Nitrogen-site oxygen (ON) (site 2 of 3) in monoclinic TiZrHfN3 (C2) (1 in 15) was studied in vdW-DF-cx, where its DOS near EF (about ±0.4 eV) equals 0.376 states/eV per atom.

Aluminum-site zinc (ZnAl) (3-fold site) in hexagonal Al3Ir (P63/mmc) (16.7% Zn) was studied in PBE, where its DOS near EF (about ±0.4 eV) equals 0.168 states/eV per atom.